Calculated properties

## tetragonal Sr2Pt3AgSn4 (space group P-4m2), neutral V(Sr), 30 atoms per supercell, pure elements as reference
DFT-PBEsol results
defect formation energy: 3.61 eV

## CuAl2-type Ta2Ni (space group I4/mcm), (100) surface, 9.2 Å film
DFT-HSE06 results
density of states within about 0.2 eV of the Fermi level: 0.735 states/eV per atom

## rhombohedral Ga2Al2N3P (space group R3m)
HSE12s results
density of states within about 0.4 eV of the Fermi level: 0.061 states/eV per atom

## trigonal Ga23GeSe12S12 (space group P31m)
r²SCAN+D3(BJ) results
remark: doubtful
largest spin moment on one atom: 0.051 μB

## orthorhombic Nb6Mo5Al (space group Immm), (001) slab, 13.6 Å thick film
r²SCAN+SOC results
calculated band gap: 0.00 eV

## orthorhombic Al3PAsSb (space group C2221)
DFT-r2SCAN results
calculated band gap: 1.54 eV

## tetragonal Ta3Al2 (space group P4/mbm), (100) slab, 13.8 Å thick film
DFT-HSE06 results
remark: doubtful: it includes the strain energy of another functional's geometry
surface energy: 2.97 J/m2

## h-BN (space group P63/mmc), Co substituting for B, 1 in 24
N12 results
remark: doubtful
calculated widest gap near the Fermi level: 1.746 eV
experimental value: undoped BN (hexagonal (α-BN), P63/mmc): band gap 6.0 eV (approximate)

## RbCrVCl6, (11-20) film, about 9 Å thick
DFT-PBEsol results
electron affinity: 4.78 eV

## tetragonal ZrMnGe2 (space group P4/nmm), (101) slab, 10.4 Å thick film
DFT-r2SCAN results
remark: doubtful: the cells may be in different spin or electronic states, so their differences needn't come from the stated change
surface energy: 1.55 J/m2

## La2O (space group P4/mmm), (110) surface, 7.7 Å film
HISS results
remark: doubtful: it includes the strain energy of another functional's geometry
surface energy: 0.63 J/m2

## tetragonal WFeCo2 (space group P4/mmm), Mn(Fe), 1/8 substitution
DFT-r2SCAN results
density of states within about 0.4 eV of the Fermi level: 0.569 states/eV per atom
spin polarisation near the Fermi level: -18.69 %
net spin moment of the cell: 16.37 μB
largest spin moment on one atom: 2.314 μB

## β-tungsten monoboride (space group Cmcm), C(B), 1/14 substitution
DFT-PBEsol results
substitution energy: 2.72 eV

## tetragonal BaRhGe3 (space group I4mm), (100) slab, 6.8 Å thick film
DFT-PBEsol results
calculated band gap: 0.00 eV

## hexagonal W4MoC5 (space group P-6m2), Ti(W) (site 1 of 2), 1/16 substitution
BEEF-vdW results
density of states within about 0.4 eV of the Fermi level: 0.256 states/eV per atom

## tetragonal ScTi2Ru3 (space group P4/mmm), Pt(Ru) (next to 6 Ru and 8 Ti), 1/12 substitution
DFT-HSE06 results
density of states within about 0.4 eV of the Fermi level: 0.196 states/eV per atom

## tetragonal SrPtCuAs2 (space group P4/nmm), neutral Cu(i), 30 atoms per supercell, pure elements as reference
r²SCAN+SOC results
remark: doubtful: it includes the strain energy of another functional's geometry
defect formation energy: 1.80 eV

## tetragonal GaAl5As6 (space group P-4m2)
TASK results
calculated widest gap near the Fermi level: 2.427 eV
calculated gap between filled and empty levels: 2.427 eV

## orthorhombic MgScCrS4 (space group Imma)
DFT-PBEsol results
largest spin moment on one atom: 2.756 μB

## famatinite Cu3SbS4 (space group I-42m)
DFT-HSE06 results
density of states within about 0.4 eV of the Fermi level: 0.034 states/eV per atom

## La2Au3CuAl4 (space group P-4m2)
GAM results
volume: 20.6 Å³/atom

## aluminum antimonide, Se(Al), 1/27 substitution
DFT-PBEsol results
remark: doubtful
substitution energy: 1.79 eV

## monoclinic Pb5Sn2Se2Te5 (space group Cm), Bi(Pb) (site 2 of 5), 1/15 substitution
BEEF-vdW results
remark: doubtful: it includes the strain energy of another functional's geometry
substitution energy: 1.07 eV

## orthorhombic Sc5Pd4Si6 (space group Immm), Ag(Pd), Ag doping level: 8.33%
DFT-PBEsol results
density of states within about 0.4 eV of the Fermi level: 0.332 states/eV per atom